When the (110) surface of MgZnSe2 (space group I-42d) (4.1 Å film) is calculated with hybrid DFT (HSE06), the calculated energy band gap is 3.76 eV.